Ti3TaC4 (Pm-3m) by DFT (r2SCAN) → bare Drude plasma energy 5.26 eV, lowest plasmon frequency 23.19 eV, absorptance averaged over the solar spectrum in the opaque limit 52 %, visible transmittance T_vis at a film thickness of 10 nm 29 %, average interband ε₂ between 800 and 2500 nm 7.8
CaCu4P2 (P42/mnm) by DFT (r2SCAN) → bare Drude plasma energy 3.10 eV, minimum unscreened ħω_p over polarizations 2.55 eV, lowest plasmon frequency 16.63 eV, absorptance averaged over the solar spectrum in the opaque limit 53 %, visible transmittance T_vis at a film thickness of 10 nm 26 %, hyperbolic bandwidth 0.03 eV
TaPt9Cu2 (P4/mmm) by DFT (r2SCAN) → bare Drude plasma energy 4.33 eV, minimum unscreened ħω_p over polarizations 3.79 eV, −ε1/ε2 at 633 nm 0.21, absorptance averaged over the solar spectrum in the opaque limit 33 %, visible transmittance T_vis at a film thickness of 10 nm 12 %, hyperbolic bandwidth 0.00 eV
HfTiAl (P63/mmc) by DFT (r2SCAN) → bare Drude plasma energy 3.51 eV, minimum unscreened ħω_p over polarizations 3.23 eV, lowest plasmon frequency 16.74 eV, absorptance averaged over the solar spectrum in the opaque limit 46 %, visible transmittance T_vis at a film thickness of 10 nm 22 %, hyperbolic bandwidth 0.00 eV
HfIrPdGa (I-4m2) by DFT (r2SCAN) → bare Drude plasma energy 1.82 eV, minimum unscreened ħω_p over polarizations 1.67 eV, lowest plasmon frequency 17.27 eV, absorptance averaged over the solar spectrum in the opaque limit 46 %, visible transmittance T_vis at a film thickness of 10 nm 20 %, hyperbolic bandwidth 0.00 eV
Sr2In (Pnma) by DFT (r2SCAN) → bare Drude plasma energy 1.57 eV, minimum unscreened ħω_p over polarizations 1.27 eV, lowest plasmon frequency 9.60 eV, −ε1/ε2 at 633 nm 0.20, absorptance averaged over the solar spectrum in the opaque limit 47 %, visible transmittance T_vis at a film thickness of 10 nm 35 %
BaCa5Mg6 (Cmmm) by DFT (r2SCAN) → bare Drude plasma energy 3.79 eV, minimum unscreened ħω_p over polarizations 3.46 eV, lowest plasmon frequency 9.46 eV, −ε1/ε2 at 633 nm 0.50, absorptance averaged over the solar spectrum in the opaque limit 32 %, visible transmittance T_vis at a film thickness of 10 nm 39 %
Fe5Rh (P4/mmm) by DFT (r2SCAN) → bare Drude plasma energy 5.48 eV, minimum unscreened ħω_p over polarizations 5.23 eV, lowest plasmon frequency 8.92 eV, absorptance averaged over the solar spectrum in the opaque limit 39 %, visible transmittance T_vis at a film thickness of 10 nm 20 %, hyperbolic bandwidth 0.00 eV
Y2P (R-3m) by r2SCAN+rVV10 → bare Drude plasma energy 3.12 eV, minimum unscreened ħω_p over polarizations 1.85 eV, lowest plasmon frequency 14.59 eV, −ε1/ε2 at 633 nm 0.05, absorptance averaged over the solar spectrum in the opaque limit 56 %, visible transmittance T_vis at a film thickness of 10 nm 57 %
Th4Sb3N4 (Amm2) by DFT (r2SCAN) → bare Drude plasma energy 2.94 eV, minimum unscreened ħω_p over polarizations 0.45 eV, lowest plasmon frequency 1.28 eV, photon-energy span of the clear window above the plasmon 0.19 eV, absorptance averaged over the solar spectrum in the opaque limit 60 %, visible transmittance T_vis at a film thickness of 10 nm 44 %
Ni2TiGa (P63/mmc) by DFT (r2SCAN) → bare Drude plasma energy 3.34 eV, minimum unscreened ħω_p over polarizations 2.20 eV, lowest plasmon frequency 15.27 eV, interband transition threshold 0.45 eV, absorptance averaged over the solar spectrum in the opaque limit 45 %, visible transmittance T_vis at a film thickness of 10 nm 23 %
Ti2V2Ru (I4/mmm) by DFT (r2SCAN) → bare Drude plasma energy 3.62 eV, lowest plasmon frequency 9.94 eV, absorptance averaged over the solar spectrum in the opaque limit 42 %, visible transmittance T_vis at a film thickness of 10 nm 15 %, average interband ε₂ between 800 and 2500 nm 37
Y2RhAs2 (P63/mmc) by DFT (r2SCAN) → bare Drude plasma energy 3.10 eV, minimum unscreened ħω_p over polarizations 0.70 eV, lowest plasmon frequency 16.12 eV, absorptance averaged over the solar spectrum in the opaque limit 55 %, visible transmittance T_vis at a film thickness of 10 nm 48 %, hyperbolic bandwidth 0.14 eV
MoRu3Ga2 (P4/mmm) by DFT (r2SCAN) → bare Drude plasma energy 5.55 eV, minimum unscreened ħω_p over polarizations 3.66 eV, lowest plasmon frequency 23.14 eV, absorptance averaged over the solar spectrum in the opaque limit 42 %, visible transmittance T_vis at a film thickness of 10 nm 15 %, hyperbolic bandwidth 0.00 eV
TaPd4Pt (C2/m) by DFT (r2SCAN) → bare Drude plasma energy 4.51 eV, minimum unscreened ħω_p over polarizations 4.20 eV, lowest plasmon frequency 22.77 eV, absorptance averaged over the solar spectrum in the opaque limit 37 %, visible transmittance T_vis at a film thickness of 10 nm 15 %, hyperbolic bandwidth 0.00 eV
Ni5SnSi (P4/mmm) by DFT (r2SCAN) → bare Drude plasma energy 2.85 eV, minimum unscreened ħω_p over polarizations 2.70 eV, lowest plasmon frequency 16.59 eV, −ε1/ε2 at 633 nm 0.62, absorptance averaged over the solar spectrum in the opaque limit 36 %, visible transmittance T_vis at a film thickness of 10 nm 30 %